First-principles data

Within HSE06 + SOC, electron transport in triclinic calcium niobium oxide CaNbO$_4$ in P$\bar{1}$, triclinic is found to have a Seebeck coefficient at 300 K and a carrier concentration of 1e+18 cm⁻³ of -678 μV K⁻¹, a Seebeck coefficient at 300 K and a carrier concentration of 1e+19 cm⁻³ of -480 μV K⁻¹, a Seebeck coefficient at 300 K and a carrier concentration of 1e+20 cm⁻³ of -284 μV K⁻¹ and a Seebeck coefficient at 300 K and a carrier concentration of 1e+21 cm⁻³ of -106 μV K⁻¹.

Within r²SCAN + SOC, mobile holes (h⁺) in monoclinic Sr$_6$Se$_5$S in C2/m, monoclinic is found to have a Seebeck coefficient at 300 K and a carrier concentration of 1e+18 cm⁻³ of 511 μV K⁻¹, a Seebeck coefficient at 300 K and a carrier concentration of 1e+19 cm⁻³ of 315 μV K⁻¹, a Seebeck coefficient at 300 K and a carrier concentration of 1e+20 cm⁻³ of 138 μV K⁻¹ and a Seebeck coefficient at 300 K and a carrier concentration of 1e+21 cm⁻³ of 42 μV K⁻¹.

Holes in Ga2TeSe2 in Cc was studied in HSE06 + SOC, where its Seebeck coefficient at 300 K and a carrier concentration of 1e+18 cm⁻³ equals 448 μV K⁻¹, its Seebeck coefficient at 300 K and a carrier concentration of 1e+19 cm⁻³ equals 258 μV K⁻¹, its Seebeck coefficient at 300 K and a carrier concentration of 1e+20 cm⁻³ equals 107 μV K⁻¹ and its Seebeck coefficient at 300 K and a carrier concentration of 1e+21 cm⁻³ equals 42 μV K⁻¹.

Within r²SCAN + SOC, mobile holes (h⁺) in defect chalcopyrite HgAl$_2$Se$_4$ is found to have a Seebeck coefficient at 300 K and a carrier concentration of 1e+18 cm⁻³ of 616 μV K⁻¹, a Seebeck coefficient at 300 K and a carrier concentration of 1e+19 cm⁻³ of 423 μV K⁻¹, a Seebeck coefficient at 300 K and a carrier concentration of 1e+20 cm⁻³ of 256 μV K⁻¹ and a Seebeck coefficient at 300 K and a carrier concentration of 1e+21 cm⁻³ of 122 μV K⁻¹.

Within r²SCAN + SOC, mobile holes (h⁺) in triclinic lanthanum molybdenum oxide La$_2$Mo$_2$O$_9$ in P1, triclinic (remark: The holes are so heavy that they may hop rather than move in bands, which the calculation assumes) is found to have a Seebeck coefficient at 300 K and a carrier concentration of 1e+18 cm⁻³ of 741 μV K⁻¹, a Seebeck coefficient at 300 K and a carrier concentration of 1e+19 cm⁻³ of 543 μV K⁻¹, a Seebeck coefficient at 300 K and a carrier concentration of 1e+20 cm⁻³ of 345 μV K⁻¹ and a Seebeck coefficient at 300 K and a carrier concentration of 1e+21 cm⁻³ of 149 μV K⁻¹.

Within r²SCAN + SOC, mobile holes (h⁺) in plumboselite (Pb$_3$O$_2$(SeO$_3$)) is found to have a Seebeck coefficient at 300 K and a carrier concentration of 1e+18 cm⁻³ of 615 μV K⁻¹, a Seebeck coefficient at 300 K and a carrier concentration of 1e+19 cm⁻³ of 418 μV K⁻¹, a Seebeck coefficient at 300 K and a carrier concentration of 1e+20 cm⁻³ of 230 μV K⁻¹ and a Seebeck coefficient at 300 K and a carrier concentration of 1e+21 cm⁻³ of 89 μV K⁻¹.

Within r²SCAN + SOC, mobile holes (h⁺) in monoclinic Sr$_6$SeS$_5$ in C2/m, monoclinic is found to have a Seebeck coefficient at 300 K and a carrier concentration of 1e+18 cm⁻³ of 534 μV K⁻¹, a Seebeck coefficient at 300 K and a carrier concentration of 1e+19 cm⁻³ of 338 μV K⁻¹, a Seebeck coefficient at 300 K and a carrier concentration of 1e+20 cm⁻³ of 160 μV K⁻¹ and a Seebeck coefficient at 300 K and a carrier concentration of 1e+21 cm⁻³ of 63 μV K⁻¹.

Mobile holes (h⁺) in langasite-type La$_3$Ga$_5$SnO$_{14}$ was studied in r²SCAN + SOC, where its Seebeck coefficient at 300 K and a carrier concentration of 1e+18 cm⁻³ equals 732 μV K⁻¹, its Seebeck coefficient at 300 K and a carrier concentration of 1e+19 cm⁻³ equals 534 μV K⁻¹, its Seebeck coefficient at 300 K and a carrier concentration of 1e+20 cm⁻³ equals 338 μV K⁻¹ and its Seebeck coefficient at 300 K and a carrier concentration of 1e+21 cm⁻³ equals 157 μV K⁻¹.

Electron transport in orthorhombic In$_5$As$_3$S$_3$ in Pmm2, orthorhombic was studied in HSE06 + SOC, where its Seebeck coefficient at 300 K and a carrier concentration of 1e+18 cm⁻³ equals -228 μV K⁻¹, its Seebeck coefficient at 300 K and a carrier concentration of 1e+19 cm⁻³ equals -80 μV K⁻¹ and its Seebeck coefficient at 300 K and a carrier concentration of 1e+20 cm⁻³ equals -23 μV K⁻¹.

Within r²SCAN + SOC, electron transport in orthorhombic Ag$_5$(AsO$_4$)F$_2$ in Amm2, orthorhombic (remark: The undoped crystal's own electrons and holes change the coefficient by 10 μV/K or more up to 10¹⁹ per cm³ at 300 K, up to 10¹⁹ at 600 K and up to 10²⁰ at 900 K, and the second set's often at heavier doping and lower temperature too. Those values hang on the gap, and on giving electrons and holes the same relaxation time. r2SCAN usually makes a gap too narrow. HSE06 gives these bands a gap of 1.15 eV) is found to have a Seebeck coefficient at 300 K and a carrier concentration of 1e+18 cm⁻³ of -86 μV K⁻¹, a Seebeck coefficient at 300 K and a carrier concentration of 1e+19 cm⁻³ of -116 μV K⁻¹ and a Seebeck coefficient at 300 K and a carrier concentration of 1e+20 cm⁻³ of -51 μV K⁻¹.

Mobile holes (h⁺) in tetragonal ordered AgIn$_{0.5}$Al$_{0.5}$Se$_2$ in I$\bar{4}$, tetragonal was studied in HSE06 + SOC, where its Seebeck coefficient at 300 K and a carrier concentration of 1e+18 cm⁻³ equals 510 μV K⁻¹, its Seebeck coefficient at 300 K and a carrier concentration of 1e+19 cm⁻³ equals 318 μV K⁻¹, its Seebeck coefficient at 300 K and a carrier concentration of 1e+20 cm⁻³ equals 162 μV K⁻¹ and its Seebeck coefficient at 300 K and a carrier concentration of 1e+21 cm⁻³ equals 73 μV K⁻¹.

Within HSE06 + SOC, electron transport in hexagonal magnesium molybdenum oxide Mg$_2$Mo$_3$O$_8$ in P6$_3$mc, hexagonal is found to have a Seebeck coefficient at 300 K and a carrier concentration of 1e+18 cm⁻³ of -718 μV K⁻¹, a Seebeck coefficient at 300 K and a carrier concentration of 1e+19 cm⁻³ of -519 μV K⁻¹, a Seebeck coefficient at 300 K and a carrier concentration of 1e+20 cm⁻³ of -323 μV K⁻¹ and a Seebeck coefficient at 300 K and a carrier concentration of 1e+21 cm⁻³ of -145 μV K⁻¹.